First-principles data

We ran r2SCAN on Bi2CuNbO6 (P21/c) and found that its average QTAIM charge of Bi is 1.94 e, its average QTAIM charge of Cu is 0.73 e, its average QTAIM charge of Nb is 2.84 e and its average QTAIM charge of O is -1.24 e. When Ti5Si3O (P63/mcm) is calculated with r2SCAN, the optical reflectivity R at 450 nm is 49 %, the optical reflectivity R at 550 nm is 52 %, the optical reflectivity R at 633 nm is 52 % and the optical reflectivity R at 650 nm is 53 %.